DFT results

r²SCAN+rVV10 gives the (331) surface of La2Th2O7 [Fd-3m] (another cut) a surface energy of 0.98 J/m².
r²SCAN+rVV10 gives a (010)-oriented orthorhombic Al<sub>2</sub>BeSeS<sub>3</sub> surface [Pnma, No. 62] a surface energy of 0.31 J/m².
r²SCAN+rVV10 predicts that the (1-11) surface of ZrNb2Cl6 [P-1] has a surface energy of 0.32 J/m².
r2SCAN meta-GGA predicts that a (10-1)-oriented monoclinic Al<sub>2</sub>SiO<sub>5</sub> surface [C2/c, No. 15] has a surface energy of 1.55 J/m².
r2SCAN meta-GGA gives the (101) surface of Ba10CuB5N12 [P42/mnm] (remark: may be polar) a surface energy of 0.71 J/m².
DFT (PBEsol) predicts that a (211)-oriented cubic Ga<sub>2</sub>ReW<sub>3</sub>C surface [Fd-3m, No. 227] has a surface energy of 1.99 J/m².
r2SCAN meta-GGA predicts that a (102)-oriented tetragonal ZnSr<sub>3</sub>Te<sub>4</sub> surface [P-42<sub>1</sub>c, No. 114] has a surface energy of 0.39 J/m².
r2SCAN meta-GGA predicts that a (11-22)-oriented trigonal CuMg<sub>2</sub>Sr<sub>2</sub>BaLiP<sub>4</sub> surface [P3, No. 143] (remark: may be polar) has a surface energy of 0.73 J/m².
r2SCAN meta-GGA predicts that a (010)-oriented monoclinic Sn<sub>4</sub>Au<sub>4</sub>Hf<sub>3</sub> surface [Cm, No. 8] has a surface energy of 1.38 J/m².
r²SCAN+rVV10 predicts that the (20-1) surface of CaYSi2Te6 [P21] has a surface energy of 0.43 J/m².
r2SCAN meta-GGA gives a (100)-oriented cubic Ir<sub>3</sub>Os<sub>5</sub>Ta<sub>24</sub> surface [Im-3, No. 204] a surface energy of 3.13 J/m².
r2SCAN meta-GGA predicts that a (102)-oriented tetragonal Pt<sub>2</sub>PdCo surface [P4/mmm, No. 123] has a surface energy of 1.72 J/m².